First-principles data

| Crystal | Space group | Theory | Density [g/cm³] | Energy above competing phases [meV/atom] | Cohesive energy [eV/atom] | States at Fermi level [per eV per atom] |
|---|---|---|---|---|---|---|
| Ru8Si7As | Pm-3m | r²SCAN | 8.89 | 83 | 5.91 | 0.15 |